{"formula": "ordered GaSi0.5Ge0.5O3", "sg": "P31m", "xc": "DFT (r2SCAN)", "volume per atom [Å^3/atom]": 12.0}
{"formula": "iodine(III) chloride", "sg": "P-1", "case": "1.5 GPa", "xc": "rev-vdW-DF2", "direction-averaged hole mass m_h (harmonic mean) [mₑ]": 2.084}
{"formula": "copper zinc tin sulphide", "sg": "Fmm2", "xc": "DFT (r2SCAN)", "a-axis length [angstrom]": 7.639, "lattice parameter b [angstrom]": 7.641, "c [angstrom]": 10.85, "ρ [g/cm3]": 4.607, "⟨d_NN⟩ [angstrom]": 2.320, "experiment": "Cu2ZnSnS4 (kesterite, I-4): density = 4.6 g/cm³ (X-ray density from cell and atomic weights, approximate)"}
{"formula": "Pb3CdSe4", "sg": "I4/mmm", "xc": "DFT-PBEsol", "remark": "without LO-TO splitting", "ω_max(Γ) [cm^-1]": 148}
{"formula": "Cs2PtIClBr2", "sg": "Pm", "xc": "DFT-PBEsol", "Θ_D (elastic) [K]": 107.7}
{"formula": "Cu2ZnCdGa2S6", "sg": "P1", "case": "-2.4% biaxial strain in the (001) plane", "xc": "BEEF-vdW", "electron band mass [mₑ]": 0.15}
{"formula": "HfFe2", "sg": "Fd-3m", "case": "↑↑↓↓ spin order", "xc": "r²SCAN+SOC", "remark": "doubtful", "energy referenced to the calculation started from parallel spins [meV per Fe atom]": 344.6}
{"formula": "NbCrMo6", "sg": "P4/mmm", "xc": "PET-OMat-S (machine-learned potential)", "bulk modulus B_0 [GPa]": 233}
{"formula": "BiSb3S3Te3", "sg": "Pm", "xc": "rMS-RPBEl", "remark": "doubtful: it includes the strain energy of another functional's geometry", "E_form [eV atom⁻¹]": -0.11}
{"formula": "CaCu3O4", "sg": "Pm-3n", "xc": "BEEF-vdW", "R(589 nm) [%]": 22.22, "n at 589 nm": 1.606, "extinction coefficient at 589 nm": 1.211, "n at 193 nm": 1.433, "extinction coefficient at 193 nm": 0.929}
{"formula": "LiAgHgSiS4", "sg": "Pc", "xc": "DFT-PBEsol", "direction-averaged hole mass m_h (harmonic mean) [mₑ]": 1.028}
{"formula": "Ba2BiBr", "sg": "R-3m", "xc": "rSCAN", "volume per atom [Å^3/atom]": 43.7}
{"formula": "CsCl-type CoSi", "sg": "Pm-3m", "case": "-4.5% biaxial strain in the (001) plane", "xc": "r²SCAN-L", "average DOS within approximately ±0.2 eV of the Fermi level [states/eV per atom]": 0.413, "Fermi velocity averaged over the Fermi surface [10⁵ m/s]": 4.772, "spin polarization around the Fermi energy [%]": 2.28, "maximum local spin moment [Bohr magnetons]": 0.515, "elastic strain energy [meV per atom]": 3.616, "average in-plane normal stress (+ tensile, − compressive) [GPa]": -2.068}
{"formula": "Mg4Pt2PdCu", "sg": "R-3m", "xc": "DFT (r2SCAN)", "volume per atom [Å^3/atom]": 15.5}
{"formula": "C2I4O2Pt2", "sg": "C2/c", "case": "-2.25% biaxial strain in the (001) plane", "xc": "DFT (r2SCAN)", "remark": "doubtful", "direction-averaged hole mass m_h (harmonic mean) [mₑ]": 2.311}
{"formula": "MnFe2", "sg": "Cmcm", "xc": "DFT (r2SCAN)", "volume per atom [Å^3/atom]": 10.0}